Calculations on the (001) surface of Sc5Si4 [Cmce] with r2SCAN meta-GGA yield a surface energy of 1.4 J/m2.